First-principles data

MS-PBEl run on ordered In0.5Ga0.5P [P-4m2, No. 115], neutral point defect Vac_P (site 4 of 4), 32-atom supercell, referenced to the pure elements (remark: doubtful: it includes the strain energy of another functional's geometry) finished: E_f = 3.1 eV
DFT-PBEsol run on FrTl2In [P2_1/m, No. 11], neutral point defect Tl_i, 32-atom supercell, referenced to the pure elements finished: E_f = 1.2 eV